formula  system  method  remark  result
methylated amorphous SiO2 (a model of SiOCH), with 2.8 Si-CH3 and 1.4 OH per nm²  reaction O-H* + BuCCH → O-(BuCCH·H)* (BuCCH = 1-hexyne), 1.45 nm² cell  r²SCAN+rVV10  one patch of a glass that a learned potential made; the slab may have a lower form  d_H-C (new bond, product state) 1.08 Å; d_C-O (new bond, product state) 1.38 Å
amorphous Si3N4 with 4.3 NH2 and 4.3 NH per nm²  reaction N-H* + Ru(PhEt)(Et-chd) → N-Ru(Et-chd)(PhEt·H)* (Ru(PhEt)(Et-chd) = (1-ethyl-1,4-cyclohexadiene)(ethylbenzene)ruthenium), 1.16 nm² cell  r²SCAN+rVV10  its edge-sharing tetrahedra may be unusually reactive; one patch of a glass that a learned potential made; the reference surface relaxed to a lower form; the slab has a lower form  d_H-C (new bond, product state) 1.09 Å; d_Ru-N (new bond, product state) 2.17 Å
amorphous Ta₂O₅ surface with an OH density of 4.7 nm⁻²  reaction O-H* + Ru(PhEt)(Et-chd) → O-Ru(PhEt)(Et-chd·H)* (Ru(PhEt)(Et-chd) = (1-ethyl-1,4-cyclohexadiene)(ethylbenzene)ruthenium), A = 1.27 nm² per cell  r²SCAN+rVV10  a structure isn't fully relaxed; one patch of a glass that a learned potential made; the path runs on past a lower product; the slab has a lower form  d_H-C (new bond, product state) 1.09 Å; d_Ru-O (new bond, product state) 2.37 Å
AlN(0001), with NH2 on three in four of the top Al atoms and NH3 on the rest  reaction N-H* + Ru(dmbd)(CO)3 → N-Ru(CO)3(dmbd·H)* (Ru(dmbd)(CO)3 = tricarbonyl(2,3-dimethylbutadiene)ruthenium), 1.00 nm² cell  r²SCAN+rVV10  includes a surface proton's move; the polar slab has an unscreened field  d_H-C (new bond, product state) 1.17 Å; d_Ru-N (new bond, product state) 2.31 Å